Simulation summary

r2SCAN on HSE06 geometries predicts that In on Zr's site in monoclinic ZrO2 (space group P21/c) (charge 0, spin 1/2, about C1 symmetry, nucleus: O with 2 Zr at 2.09 to 2.13 Å and 1 O at 2.33 Å, with the most spin) (remark: a lower, rearranged state exists; in a test radical the isotropic part was over 25% off the all-electron value) has a ¹⁷O isotropic hyperfine coupling constant of -78.7 MHz and a uniaxial hyperfine constant b of the oxygen-17 nucleus (A∥ = a + 2b) of -91.4 MHz.

PBEsol on HSE06 geometries predicts that the Rh_Al defect in alpha-Al2O3 (space group No. 167) (charge +1, spin 1/2, about C1 symmetry, nucleus: O with 3 Al at 1.86 to 2.01 Å and 1 Rh at 1.95 Å, 1.95 Å from the atom with the most spin) has a ¹⁷O isotropic hyperfine coupling constant of -4.49 MHz, a uniaxial hyperfine constant b of the oxygen-17 nucleus (A∥ = a + 2b) of -12.6 MHz, a ¹⁷O nuclear quadrupole coupling e²Qq/h of -4.42 MHz and a N↑ − N↓ in the atom's Voronoi cell of 0.074 electrons.

PBEsol on HSE06 geometries gives La on Hf's site next to Mg on Hf's site in HfO2 (space group Pca21) (charge 0, spin 1/2, about C1 symmetry, nucleus: O with 2 Hf at 2.03 Å and 1 La at 2.37 Å, 2.54 Å from the atom with the most spin) (remark: the electron may be partly the host's own) a ¹⁷O isotropic hyperfine coupling constant of -9.42 MHz, a uniaxial hyperfine constant b of the oxygen-17 nucleus (A∥ = a + 2b) of -19.5 MHz and a N↑ − N↓ in the atom's Voronoi cell of 0.125 electrons.